First-principles data

## tetragonal GeO2(110)/orthorhombic Ba2ZnSb2(110) heterojunction
r²SCAN+rVV10 with HSE06 band edges results
valence offset (film less substrate): -3.10 eV
conduction offset (film less substrate): 0.0360 eV

## vertical CF/CdPSe3 heterostructure of monolayers
r²SCAN+rVV10 results
binding energy: 12.3 meV/Å²
spacing: 3.14 Å
interface dipole: -0.0523 eV

## Ge0.75Si0.25/Si interface, strained to Ge0.75Si0.25 (110)
HSE06 + SOC results
electron barrier from the first layer into the second: -0.466 eV
hole barrier from the first layer into the second: 0.432 eV
calculated first layer's gap: 0.943 eV
calculated second layer's gap: 0.909 eV

## tetragonal ZrS(001)/rhombohedral KYS2(10-14) interface
r²SCAN+rVV10 results
shortest distance across: 2.93 Å
interface dipole: 0.344 eV

## P42/mnm RuO2(100) on Pbcm TlF(100)
r²SCAN+rVV10 results
shortest distance across: 2.80 Å
interface dipole: 0.788 eV

## tetragonal BiOBr(001)/monoclinic Ta2O5(110) heterojunction
r²SCAN+rVV10 with HSE06 band edges results
valence offset (film less substrate): -0.998 eV
conduction offset (film less substrate): -2.89 eV

## orthorhombic LaGaO3(100)/orthorhombic LaFeO3(100) interface
r²SCAN+rVV10 results
work of separation: 2.94 J/m²
shortest distance across: 1.97 Å
interface dipole: -0.113 eV

## cubic CdTe(110)/orthorhombic Sb2S3(100) heterojunction
r²SCAN+rVV10 with HSE06 band edges results
valence offset (film less substrate): 0.582 eV
conduction offset (film less substrate): 0.0882 eV

## cubic BAs(110)/cubic CdF2(111) heterojunction
r²SCAN+rVV10 with HSE06 band edges results
valence offset (film less substrate): 4.69 eV
conduction offset (film less substrate): 1.22 eV

## La2ZnNiO6 [R-3]
r²SCAN+U results
formation energy: -2.55 eV/atom

## tetragonal LaCuOS(001)/cubic TlBr(100) interface
r²SCAN+rVV10 results
work of separation: 0.724 J/m²
shortest distance across: 2.58 Å
interface dipole: 1.04 eV

## rhombohedral Ga2O3(0001)/cubic Si(111) heterojunction
r²SCAN+rVV10 with HSE06 band edges results
valence offset (film less substrate): -4.12 eV
conduction offset (film less substrate): -0.598 eV
measured: the interface of Si with Ga2O3 (amorphous): valence band offset 3.5 eV (Si's edge is the higher, amorphous Ga2O3, by PLD, XPS Kraut method), conduction band offset 0.2 eV (Ga2O3's edge is the higher, amorphous Ga2O3, by PLD, XPS Kraut method)

## Fm-3m ScAs(100) on P63/mmc Ru(0001), fit 2
r²SCAN+rVV10 results
work of separation: 2.83 J/m²
shortest distance across: 2.47 Å
contact potential: -0.792 eV

## orthorhombic Y3TaO7(010)/orthorhombic LiC(011) interface
r²SCAN+rVV10 results
work of separation: 0.797 J/m²
shortest distance across: 1.77 Å
interface dipole: 1.09 eV

## monolayer GaS on Hf(0001)
r²SCAN+rVV10 with HSE06 band edges results
remark: the sheet didn't stay whole; this method failed a lab check: a barrier's change between two contacts, against spectra
electron barrier: 1.51 eV
hole barrier: 1.77 eV

## P4/mmm NbIr(101) on Pnma GeSe(100)
r²SCAN+rVV10 with HSE06 band edges results
remark: this method failed a lab check: a barrier's change between two metals on one substrate
electron barrier: 0.388 eV
hole barrier: 0.944 eV